First-principles data

compound & symmetry & case & functional & result \\
\hline
Zr$_6$NO$_2$ & Pnnm & neutral N$_{i}$, 36-atom cell & SOGGA & DOS within ~0.4 eV of E$_F$ 0.562 states/eV per atom \\
GaAuMg$_2$Sr & I4mm & (100)-oriented surface, 8.9 Å film & HSE & DOS within ~0.2 eV of E$_F$ 0.578 states/eV per atom \\